We ran r2SCAN on r2SCAN+rVV10 geometries on a vacuum-separated HfO$_2$ (011) slab containing 4 cation planes and constructed from the non-centrosymmetric orthorhombic structure (space group Pca2_1) (polar axis: c, supercell: 1x2, area: 74 Å², O²⁻ moved from − face to + face: 1 per supercell, face signs: as-cut polarization) (remark: not checked against measurements; the film left that phase as it relaxed, and what it became depends on the search; the bare film is only metastable) and found that its surface charge-pair formation energy E$_f$ with respect to the clean film (per pair, negative when favoured) is -2.642 eV.

When a free-standing (100) film of 6 cation layers cut from polar orthorhombic (Pca21) ZrO2 (polar axis c, with 1 × (O replaced by 2 F) on each face per 26 Å² cell) is calculated with LDA on r2SCAN+rVV10 geometries (remark: not checked against measurements; the bare film is only metastable), the surface reaction energy for HF on the bare film, per O swapped for 2 F with H$_2$O eliminated (negative if downhill) is -2.804 eV.